* c-Si, point defect Er_Si: HSE d_min(Er–Si), q = +1 2.68 angstrom, off-center displacement of Er (charge state +1) 1.02 angstrom, d_min(Er–Si), q = 0 2.69 angstrom, off-center displacement of Er (charge state 0) 1.00 angstrom, d_min(Er–Si), q = -1 2.72 angstrom, off-center displacement of Er (charge state -1) 1.00 angstrom
* 4H-CSi, Er substitutional on C, 2a site, CN = 4 (Si), d$_{avg}$ = 1.89 Å: DD-RSH-CAM d_min(Er–Si), q = +2 2.36 angstrom, off-center displacement of Er (charge state +2) 0.98 angstrom, d_min(Er–Si), q = +1 2.34 angstrom, off-center displacement of Er (charge state +1) 0.95 angstrom, d_min(Er–C), q = -1 2.41 angstrom, off-center displacement of Er (charge state -1) 0.94 angstrom